First-principles data

When electrons in beta-K2CO3 [C2/c] is calculated with r2SCAN + SOC, the highest power factor normalised by the relaxation time at 300 K is 3.3 ×10¹⁰ W/(m K² s), the highest power factor normalised by the relaxation time at 600 K is 9.0 ×10¹⁰ W/(m K² s) and the highest power factor normalised by the relaxation time at 900 K is 16 ×10¹⁰ W/(m K² s). When holes in RbS2Y [R-3m] is calculated with HSE06 + SOC, the highest power factor normalised by the relaxation time at 300 K is 8.9 ×10¹⁰ W/(m K² s), the highest power factor normalised by the relaxation time at 600 K is 21 ×10¹⁰ W/(m K² s) and the highest power factor normalised by the relaxation time at 900 K is 40 ×10¹⁰ W/(m K² s). When holes in BaGa2O4 [Ama2] is calculated with r2SCAN + SOC, the highest power factor normalised by the relaxation time at 300 K is 15 ×10¹⁰ W/(m K² s), the highest power factor normalised by the relaxation time at 600 K is 19 ×10¹⁰ W/(m K² s) and the highest power factor normalised by the relaxation time at 900 K is 19 ×10¹⁰ W/(m K² s). When holes in Sr6YGa(BO3)6 [R-3] is calculated with HSE06 + SOC (remark: The holes are so heavy that they may hop rather than move in bands, which the calculation assumes), the highest power factor normalised by the relaxation time at 300 K is 5.6 ×10¹⁰ W/(m K² s), the highest power factor normalised by the relaxation time at 600 K is 6.1 ×10¹⁰ W/(m K² s) and the highest power factor normalised by the relaxation time at 900 K is 5.7 ×10¹⁰ W/(m K² s). We ran r2SCAN + SOC on electrons in Mg2TeS [I-42d] and found that its highest power factor normalised by the relaxation time at 300 K is 8.7 ×10¹⁰ W/(m K² s), its highest power factor normalised by the relaxation time at 600 K is 27 ×10¹⁰ W/(m K² s) and its highest power factor normalised by the relaxation time at 900 K is 47 ×10¹⁰ W/(m K² s). We ran r2SCAN + SOC on holes in NdOSbZn [P4/nmm] (remark: The undoped crystal's own electrons and holes change the coefficient by 10 μV/K or more up to 10¹⁸ per cm³ at 300 K, up to 10¹⁹ at 600 K and up to 10²⁰ at 900 K, and the second set's often at heavier doping and lower temperature too. Those values, of which some even have their sign reversed, hang on the gap, and on giving electrons and holes the same relaxation time. r2SCAN usually makes a gap too narrow. In the DFT code and without spin-orbit coupling, HSE06 gives these bands a gap of 0.83 eV) and found that its (PF/τ)_max (300 K, abs(S) ≥ 100 μV/K) is 7.9 ×10¹⁰ W/(m K² s). We ran r2SCAN + SOC on electrons in monoclinic NiP2 (remark: The undoped crystal's own electrons and holes change the coefficient by 10 μV/K or more up to 10¹⁸ per cm³ at 600 K and up to 10¹⁹ at 900 K, and the second set's often at heavier doping and lower temperature too. Those values hang on the gap, and on giving electrons and holes the same relaxation time. r2SCAN usually makes a gap too narrow) and found that its (PF/τ)_max (300 K, abs(S) ≥ 100 μV/K) is 8.7 ×10¹⁰ W/(m K² s) and its (PF/τ)_max (600 K, abs(S) ≥ 100 μV/K) is 40 ×10¹⁰ W/(m K² s). When holes in AlCuSTe [Cc] is calculated with r2SCAN + SOC, the (PF/τ)_max (300 K, abs(S) ≥ 100 μV/K) is 4.3 ×10¹⁰ W/(m K² s). We ran r2SCAN + SOC on electrons in Ba2H6Mg [P-3m1] and found that its highest power factor normalised by the relaxation time at 300 K is 19 ×10¹⁰ W/(m K² s), its highest power factor normalised by the relaxation time at 600 K is 57 ×10¹⁰ W/(m K² s) and its highest power factor normalised by the relaxation time at 900 K is 92 ×10¹⁰ W/(m K² s). We ran HSE06 + SOC on holes in KLi6TaO6 [R-3m] and found that its (PF/τ)_max (300 K, abs(S) ≥ 100 μV/K) is 6.1 ×10¹⁰ W/(m K² s). When electrons in CsGaS2-mC16 is calculated with r2SCAN + SOC, the highest power factor normalised by the relaxation time at 300 K is 20 ×10¹⁰ W/(m K² s), the highest power factor normalised by the relaxation time at 600 K is 42 ×10¹⁰ W/(m K² s) and the highest power factor normalised by the relaxation time at 900 K is 55 ×10¹⁰ W/(m K² s). We ran HSE06 + SOC on holes in C5H8LiNO4 [P1] and found that its highest power factor normalised by the relaxation time at 300 K is 11 ×10¹⁰ W/(m K² s), its highest power factor normalised by the relaxation time at 600 K is 9.8 ×10¹⁰ W/(m K² s) and its highest power factor normalised by the relaxation time at 900 K is 8.6 ×10¹⁰ W/(m K² s).